{"formula": "ordered CdSe0.5Te0.5", "sg": "P3m1", "xc": "HSE06@PBE", "calculated widest gap in the density of states around E_F [eV]": 0.898, "calculated E_gap (HOMO-LUMO) [eV]": 0.898}
{"formula": "ZrMnO3", "sg": "R3c", "xc": "DFT (PBE)", "remark": "not the ground state", "formation enthalpy [eV atom⁻¹]": -2.6}
{"formula": "Pt3SnS2Se6", "case": "two-dimensional (2D) nanosheet", "xc": "TPSS", "calculated bandgap [eV]": 1.1}
{"formula": "InSc3O6", "sg": "R3", "xc": "MACE-MPA-0 (machine-learned potential)", "cell volume per atom [Å^3/atom]": 12}